Simulation summary

r2SCAN run on monoclinic YScTa2O8 (P2), uniaxial [010] strain of +2% (remark: doubtful: it includes the strain energy of another functional's geometry) finished: E_strain = 0.288 meV/atom
PBE run on TiNbAlC (P-3m1) finished: atomic volume = 14.4 Å³/atom
PBE run on InGa5P6 (Cm), +3% biaxial strain in the (001) plane finished: E_strain = 14.99 meV/atom, average in-plane normal stress (+ tensile, − compressive) = 3.548 GPa
r2SCAN run on tetragonal In2AsP (P-4m2), biaxially strained by +2.4% in the (001) plane finished: atomic volume = 27.6 Å³/atom
PBE run on tetragonal FeN (I4/mmm) finished: D(E) averaged from about 0.4 eV below to about 0.4 eV above EF = 1.024 states/eV per atom, largest local magnetic moment (spin contribution) = 2.312 Bohr magnetons
EAM (force field) run on orthorhombic CoAl (Pmm2), uniaxial [001] strain of -0.75% (remark: doubtful: it relaxed to a cell whose proportions differ from the given one's by over 8%) finished: atomic volume = 11.9 Å³/atom
SevenNet-l3i5 (machine-learned potential) run on cubic RbKRhF6 (F-43m), uniaxial [001] strain of +1.5% finished: atomic volume = 18.2 Å³/atom
PBEsol run on orthorhombic WMo4 (Fmmm) finished: lattice parameter along the a axis = 3.139 Å, b-axis length = 4.439 Å, cell length c = 22.17 Å, D_calc = 12.21 g/cm³, avg. NN distance rNN = 2.712 Å, shortest W–X distance (X in the first shell) = 2.718 Å
PBEsol run on tetragonal TiCo2Al (P4/mmm), -4.5% uniaxial deformation along [001], cell otherwise fixed finished: avg. NN distance rNN = 2.456 Å, shortest Ti–X distance (X in the first shell) = 2.456 Å, first-shell Ti bond distance (max.) = 2.456 Å
GFN1-xTB (tight binding) run on 4H-SiC, biaxially strained by -2.4% in the (0001) plane finished: E_strain = 20.85 meV/atom, average in-plane normal stress (+ tensile, − compressive) = -12.76 GPa
PBE run on hexagonal Cu4MgSn (P-6m2), P = 10 GPa finished: D(E) averaged from about 0.2 eV below to about 0.2 eV above EF = 0.157 states/eV per atom
PBE run on hcp Mg (remark: without LO-TO splitting) finished: top zone-centre optical mode = 265 cm⁻¹ [experimental value: highest zone-centre phonon = 241 cm⁻¹ (hcp, 290 K, Γ3+ mode, from force-constant fit to measured phonon data)]
PBE run on monoclinic Ti2V2Si3Ge (Pm) finished: atomic volume = 14.4 Å³/atom
PBE run on tetragonal TaNbCo6 (P4/mmm) finished: D(E) averaged from about 0.2 eV below to about 0.2 eV above EF = 0.917 states/eV per atom
PET-MAD-S 1.6 (machine-learned potential) run on trigonal YLuO3 (P3m1), biaxially strained by +1% in the (11-20) plane finished: E_strain = 1.642 meV/atom, average in-plane normal stress (+ tensile, − compressive) = 1.987 GPa
PBEsol run on MnP-type MnAs (remark: not the ground state) finished: D(E) averaged from about 0.2 eV below to about 0.2 eV above EF = 1.147 states/eV per atom, largest local magnetic moment (spin contribution) = 2.511 Bohr magnetons [experimental value: MnAs (NiAs type, P63/mmc): ordered moment = 3.4 μB (for Mn)]
r2SCAN+rVV10 run on trigonal SnSSe (P-3m1) finished: me* = 0.33 m_0
MACE-MPA-0 (machine-learned potential) run on rhombohedral KLiBi2O6 (R3) finished: B0 = 63 GPa
r2SCAN run on rock-salt CsCl (Fm-3m), -2% uniaxial strain along [110] finished: computed minimum direct band gap = 5.577 eV [experimental value: unstrained CsCl (CsCl type, Pm-3m): band gap = 8.3 eV (mostly low-temperature values)]
r2SCAN run on monoclinic SrMnTaO5 (C2/c) finished: magnetic moment per atom = 0.00 Bohr magnetons per atom
PBE+U run on tetragonal CaMn4O9 (P4/n) finished: lattice parameter along the a axis = 8.558 Å, cell length c = 4.865 Å
PBEsol run on WMo3S8, isolated sheet, +4.5% uniaxial strain along the shortest lattice vector, other dimensions fixed finished: ionisation energy = 5.83 eV
PBEsol run on rhombohedral TiNb3C2N2 (R3m), uniaxial [11-20] strain of +1.5% finished: atomic volume = 10.6 Å³/atom
rev-vdW-DF2 run on monoclinic WMoTe4 (Cm), uniaxial [010] strain of +0.8% finished: computed band-gap energy = 0.79 eV